Computed values

Formula  Theory  Remark  Result
reaction SiCl* → Cl* + Si* on Si/Ti-terminated C54-TiSi2(131) (axes a < b < c)  rev-vdW-DF2  this method missed its lab check; the saddle is mainly another motion than the bond's breaking  activation barrier from the adsorbed reactant 0.01 eV
bond scission of adsorbed CH2CO that gives CHCO* and H* on ruthenium (10-15)  r2SCAN+rVV10//rev-vdW-DF2  the same calculation in rev-vdW-DF2 missed its lab check  activation barrier from the adsorbed reactant 0.42 eV; energy of the transition state relative to the gas-phase reactant -2.28 eV
reaction Mo((CH3)3CN)N* → Mo((CH3)3CN)* + N* on Mo/N-terminated β-Mo2N(001)  rev-vdW-DF2  this method missed its lab check; the program warned about an electronic state  activation barrier from the adsorbed reactant 1.06 eV
surface reaction CH2OH* → CHOH* + H* on the Si-terminated MnP-type RhSi(011) surface (axes b < a < c)  rev-vdW-DF2  this method missed its lab check  activation barrier from the adsorbed reactant 0.81 eV